## a free-standing (001) film of 6 cation layers cut from antipolar orthorhombic (Pbca) ZrO2, indexed on a 10.1 × 5.3 × 5.1 Å cell, with 2 × (O replaced by NH) on each face per 53 Å² cell
r²SCAN+rVV10 results
remark: not checked against measurements
mean bond length of N bound to 4 cations (inside the film): 2.10 Å
mean Bader charge of N bound to 4 cations (inside the film): -1.62 e